Calculated properties

LDA run on ZrNi₂In (#194) finished: N(E) within ~0.2 eV of EF = 0.658 states/eV per atom
r²SCAN+rVV10 run on V₂AlC (#160) finished: N(E) within ~0.2 eV of EF = 0.523 states/eV per atom, Fermi-surface average of vF = 3.366 10⁵ m/s, relative total energy (P63/mmc phase taken as zero) = 16.30 meV/atom